Computed values

- CuNi3Sn2Sb in Cm: r2SCAN+rVV10 density of states within about 0.4 eV of the Fermi level 0.430 states/eV per atom
- CaLaCo4P4 in P4/mmm, neutral La-on-Co antisite, 40-atom cell, from the pure elements: r2SCAN+rVV10 (remark: doubtful: it includes the strain energy of another functional's geometry) formation energy 3.6 eV